Calculated properties

formula; symmetry; system; method; remark; result
monoclinic HfO₂; #14; N replacing O adjacent to In replacing Hf (NO–InHf), ground-state configuration in each charge state; DD-r²SCAN; not checked against measurements; "lowest diagonal component of the elastic dipole tensor in its principal axes, for charge state +4 and a Fermi level at the valence band edge (positive if it swells the crystal) 8.2 eV; middle eigenvalue of the elastic dipole tensor, charge state +4, E_F at the valence band maximum (positive for lattice expansion) 21.0 eV; maximum principal elastic dipole, charge +4, E_F − E_VBM = 0 (positive for expansion) 22.0 eV"
wurtzite AlN; P63mc; S on N's site next to Si on Al's site, in its lowest form at each charge; DD-r²SCAN; "the pair may not be bound; not checked against measurements"; "lowest diagonal component of the elastic dipole tensor in its principal axes, for charge state +2 and a Fermi level at the valence band edge (positive if it swells the crystal) 5.9 eV; middle eigenvalue of the elastic dipole tensor, charge state +2, E_F at the valence band maximum (positive for lattice expansion) 8.0 eV; maximum principal elastic dipole, charge +2, E_F − E_VBM = 0 (positive for expansion) 23.7 eV"
monoclinic Ga₂O₃; -; Zn replacing Ga adjacent to Sn replacing Ga (ZnGa–SnGa), ground-state configuration in each charge state; HSEsol; "the pair may not be bound; the supercell may bias an open shell's anisotropy; not checked against measurements"; "lowest diagonal component of the elastic dipole tensor in its principal axes, for charge state +2 and a Fermi level at the valence band edge (positive if it swells the crystal) 10.0 eV; middle eigenvalue of the elastic dipole tensor, charge state +2, E_F at the valence band maximum (positive for lattice expansion) 14.6 eV; maximum principal elastic dipole, charge +2, E_F − E_VBM = 0 (positive for expansion) 16.0 eV"
alpha-Al2O3; R-3c; Y on Al's site next to interstitial H, in its lowest form at each charge; DD-r²SCAN; not checked against measurements; "lowest diagonal component of the elastic dipole tensor in its principal axes, for charge state +1 and a Fermi level at the valence band edge (positive if it swells the crystal) 24.0 eV; middle eigenvalue of the elastic dipole tensor, charge state +1, E_F at the valence band maximum (positive for lattice expansion) 26.5 eV; maximum principal elastic dipole, charge +1, E_F − E_VBM = 0 (positive for expansion) 31.2 eV"
wurtzite GaN; P63mc; Cd on Ga's site next to Mn on Ga's site, in its lowest form at each charge; HSE06; not checked against measurements; "lowest diagonal component of the elastic dipole tensor in its principal axes, for charge state -1 and a Fermi level at the valence band edge (positive if it swells the crystal) 8.4 eV; middle eigenvalue of the elastic dipole tensor, charge state -1, E_F at the valence band maximum (positive for lattice expansion) 13.6 eV; maximum principal elastic dipole, charge -1, E_F − E_VBM = 0 (positive for expansion) 13.9 eV"
monoclinic ZrO₂; #14; O vacancy adjacent to Ta replacing Zr (VO–TaZr), ground-state configuration in each charge state; DD-r²SCAN; not checked against measurements; "lowest diagonal component of the elastic dipole tensor in its principal axes, for charge state +1 and a Fermi level at the valence band edge (positive if it swells the crystal) -8.9 eV; middle eigenvalue of the elastic dipole tensor, charge state +1, E_F at the valence band maximum (positive for lattice expansion) -7.0 eV; maximum principal elastic dipole, charge +1, E_F − E_VBM = 0 (positive for expansion) -4.7 eV"
Si; -; interstitial H adjacent to a substitutional S dopant (Hᵢ–S_Si), ground-state configuration in each charge state; r²SCAN; -; "lowest principal elastic dipole moment at charge 0 (positive sign: defect expands the lattice) 2.0 eV; second-largest principal component of the elastic dipole tensor for charge state 0 (positive if the defect expands the lattice) 2.0 eV; largest principal value of the elastic dipole tensor in charge state 0 (positive for lattice expansion) 3.8 eV"
Ge; -; substitutional S dopant adjacent to a substitutional Al dopant (SGe–AlGe), ground-state configuration in each charge state; DD-r²SCAN; -; "lowest diagonal component of the elastic dipole tensor in its principal axes, for charge state +1 and a Fermi level at the valence band edge (positive if it swells the crystal) -0.1 eV; middle eigenvalue of the elastic dipole tensor, charge state +1, E_F at the valence band maximum (positive for lattice expansion) 1.7 eV; maximum principal elastic dipole, charge +1, E_F − E_VBM = 0 (positive for expansion) 1.7 eV"
alpha-quartz GeO2; P3121; N on O's site next to P on Ge's site, in its lowest form at each charge; HSE06; not checked against measurements; "lowest principal elastic dipole moment at charge 0 (positive sign: defect expands the lattice) -4.2 eV; second-largest principal component of the elastic dipole tensor for charge state 0 (positive if the defect expands the lattice) -2.2 eV; largest principal value of the elastic dipole tensor in charge state 0 (positive for lattice expansion) -0.6 eV"
4H-SiC; -; O replacing C adjacent to Ga replacing Si (OC–GaSi), ground-state configuration in each charge state; HSE06; not checked against measurements; "lowest diagonal component of the elastic dipole tensor in its principal axes, for charge state -1 and a Fermi level at the valence band edge (positive if it swells the crystal) -2.2 eV; middle eigenvalue of the elastic dipole tensor, charge state -1, E_F at the valence band maximum (positive for lattice expansion) 9.7 eV; maximum principal elastic dipole, charge -1, E_F − E_VBM = 0 (positive for expansion) 22.0 eV"